{"formula": "ordered Ga0.75Al0.25P0.5Sb0.375As0.125", "sg": "Cm", "xc": "PBEsol+D3(BJ)", "remark": "doubtful: it includes the strain energy of another functional's geometry", "mixing energy relative to Ga3AlP2Sb2 and Ga3AlP2As2 in the Pm structure [meV atom⁻¹]": 6.037}